Simulation summary

According to MEAM (force field), the (100) surface of CoCu [P4/nmm] (3.6 Å film) has a surface energy per unit area of 1.59 J/m².
At the hybrid DFT (HSE06) level, a Li substitutional (site 1 of 2) in 4H-germanium [P63/mmc, No. 194] (1 in 32) shows a calculated electronic gap between occupied and empty levels of 0.000 eV.
According to DFT (r2SCAN), Hf2S2TeSe [Imm2, No. 44] has a heat of formation of -1.52 eV per atom.
At the DFT (PBEsol) level, neutral Si on the Sn site (site 1 of 3) in Sn3Ge9Si2 [P1, No. 1] (28-atom cell, from the pure elements) shows a defect formation energy of 0.00 eV.
According to DFT (PBEsol), a Sn-for-Cu substitution in Cu3AsS4 [P-43m, No. 215] (1 in 12) has a D(E) averaged from about 0.4 eV below to about 0.4 eV above EF of 0.384 states/eV per atom.
According to DFT (PBEsol), a film with its surfaces parallel to the (100) planes of Ta3Mo (about 9 Å thick ({110} on the underlying cubic axes), with Cr for the outermost Mo) has an electron work function of 4.69 eV.
According to vdW-DF-cx, Sc2AsO [R-3m, No. 166] has a D(E) averaged from about 0.4 eV below to about 0.4 eV above EF of 0.392 states/eV per atom.
According to PBEsol+DMFT, HfTiPt2Se6Te2 [P1, No. 1] has a largest long-lived d-shell local moment in the paramagnetic state of 0.041 μB, a largest instantaneous d-shell magnetic moment of 1.511 μB and a m*/m_band of 1.020.
According to DFT (r2SCAN), Zr2S [P-3m1, No. 164] has an a-axis lattice constant of 3.527 Å and a c of 5.658 Å.
According to MACE-MPA-0 (machine-learned potential), Sn2MnTe4 [C2/m, No. 12] (remark: without LO-TO splitting) has an ω_max(Γ) of 161 1/cm.
According to MS-B86bl, Ti2NbVO8 [Imm2] has a D(E) averaged from about 0.4 eV below to about 0.4 eV above EF of 0.243 states/eV per atom, a spin polarisation near the Fermi level of 94.88 % and a highest spin moment of any atom of 1.745 μB.
At the HISS level, the (110) surface of ScRhCuAl [F-43m] (8.7 Å film) shows a D(E) averaged from about 0.2 eV below to about 0.2 eV above EF of 0.420 states/eV per atom.